## Sc3MoN4 (P2/c), neutral Mo vacancy (VMo), 32-site supercell, all Δμ = 0 relative to the elemental phases
HSE results
remark: doubtful: it includes the strain energy of another functional's geometry
defect formation energy: 3.21 eV

## CrAuSe4 (P2/m)
HSE results
computed widest gap in the density of states around EF: 0.575 eV
computed energy separation between the highest filled and lowest empty states: 0.575 eV
largest on-site spin moment: 3.097 μ_B

## MgZr2Pt (P4mm), (1 1 0) slab, 11.7 Å thick film
PET-OMAD-S (machine-learned potential) results
surface energy γ: 1.45 J/m^2

## LiNbO3-type ZnTiO3 (R3c)
r²SCAN results
computed widest gap in the density of states around EF: 3.229 eV
computed energy separation between the highest filled and lowest empty states: 3.229 eV
measured: ZnTiO3 (R-3): band gap 3.06 eV

## tetragonal scheelite BiVO4 (I41/a), Cd substituting for V, 1 in 4
TPSSh results
remark: doubtful: a hybrid seldom loses a moment, so this one has probably kept a false state from its start
computed widest gap in the density of states around EF: 1.097 eV
computed energy separation between the highest filled and lowest empty states: 0.000 eV
M_tot per cell: 0.000 μ_B
largest on-site spin moment: 0.000 μ_B

## half-Heusler NaCdAs, (1 1 0) slab, 4.6 Å thick film
r²SCAN results
computed VBM–CBM gap: 0.91 eV

## MgCu4P2 (P4_2/mnm), (0 0 1) slab, 3.7 Å thick film
HSEsol results
remark: doubtful
computed VBM–CBM gap: 0.53 eV

## Ga7P4As2Sb (Cm), neutral Ga vacancy (VGa) (site 2 of 7), cell size N_atoms = 42
HSE results
remark: doubtful
M_tot per cell: 1 μ_B

## Na2SrCoO4 (I-4), (1 0 0) slab, 14.2 Å thick film
r2SCAN+rVV10 results
remark: doubtful: it includes the strain energy of another functional's geometry
surface energy γ: 0.98 J/m^2

## MgHgS2 (I-42d)
r2SCAN+D3(BJ) results
computed widest gap in the density of states around EF: 1.743 eV
computed energy separation between the highest filled and lowest empty states: 1.743 eV

## Cd2Zn3S2Te3 (Cm), In substituting for Cd (next to 4 Te), 1 in 6
SevenNet-0 (machine-learned potential) results
substitution energy E_sub: 0.01 eV

## InSnSe3 (P-1), neutral Se vacancy (VSe) (next to 2 In and 1 Sn), 30-site supercell, all Δμ = 0 relative to the elemental phases
HSE results
remark: doubtful: it includes the strain energy of another functional's geometry
defect formation energy: 0.92 eV

## Ta2V2GaGe (C2/m)
GGA-PBEsol results
D(E) averaged from about 0.4 eV below to about 0.4 eV above EF: 0.718 states/eV per atom
Hill shear modulus: 105.7 GPa
isotropic Young's modulus in the Voigt–Reuss–Hill (VRH) scheme: 269.8 GPa
energy relative to the composition-weighted average of TaVGa and TaVGe in their Imma forms: -15.99 meV per atom
νH: 0.277
polycrystalline longitudinal sound velocity: 5.492 km/s

## GdPd2In (Fm-3m), (1 1 0) slab, 9.5 Å thick film
HISS results
net magnetic moment μ: 1.82 Bohr magnetons per atom

## Mg2Cd3Te5 (R3m)
r²SCAN results
volume per atom: 34.6 Å³/atom

## rhombohedral Bi2Se3 (R-3m), K substituting for Bi, 1 in 14
PBEsol+D3(BJ) results
remark: doubtful: it includes the strain energy of another functional's geometry
substitution energy E_sub: 0.20 eV

## Ti3FeAl3Si2 (P31m), Ni substituting for Si, 1 in 6
r²SCAN results
D(E) averaged from about 0.4 eV below to about 0.4 eV above EF: 0.589 states/eV per atom

## Ti2TaNbC2 (P3m1), Hf-for-Ta substitution (HfTa) (site 1 of 2), 12.5% Hf substitution
r²SCAN results
unit-cell parameter a: 3.093 Å
c: 19.76 Å
avg. dopant–NN distance (3 neighbors): 2.251 Å
change in cell volume per atom: 0.551 %

## RhPt4, (110)-oriented film, ~9 Å slab cut parallel to {210} of the cubic parent structure, with Ni occupying the outermost Pt sites
GGA-PBEsol results
work function Φ: 5.08 eV

## AuCu2Sn3 (R-3), (11-20) slab, 10.9 Å thick film
r2SCAN+SOC results
remark: doubtful: it includes the strain energy of another functional's geometry
surface energy γ: 0.78 J/m^2

## YNiGa (Pnma), neutral Y vacancy, 24-atom cell, from the pure elements
GGA-PBEsol results
defect formation energy: 3.33 eV

## Mg3Pd (P6_3/mmc), (11-20) slab, 6.9 Å thick film
r²SCAN results
surface energy γ: 0.93 J/m^2

## WRh3 (P6_3/mmc), (10-10) slab, 9.4 Å thick film
HSE results
work function Φ: 4.86 eV

## Sr2PdSn3 (Fmmm), Eu-for-Sr substitution (EuSr) (next to 2 Pd and 10 Sn), 12.5% Eu substitution
HSEsol results
D(E) averaged from about 0.4 eV below to about 0.4 eV above EF: 0.368 states/eV per atom
spin polarization near the Fermi level: -0.38 %
M_tot per cell: 7.073 μ_B
largest on-site spin moment: 7.005 μ_B